Calculated properties

Formula  System  Method  Remark  RA_↑ [fΩ m²]  Spin-down specific resistance [fΩ m²]
Mn-for-Si substitution at the Σ9 (221)[1-10] STGB of fluorite-structured CoSi2  2.36 solute atoms per nm²  LDA + Landauer transport  the same calculation in r2SCAN missed its lab check on pure metals' clean boundaries; what a magnetic solute adds depends strongly on the functional; may not be converged  5.16  5.48
Ni at the Σ3(111)[1-10] symmetric tilt CTB of fcc Rh  substituting for Rh, 3.2 solute atoms per nm²  PBEsol + Landauer transport  the same calculation in r2SCAN missed its lab check on pure metals' clean boundaries; what a magnetic solute adds depends strongly on the functional; the functionals differ on the solute's moment; may not be converged; its magnetic state is unsure  0.294  0.294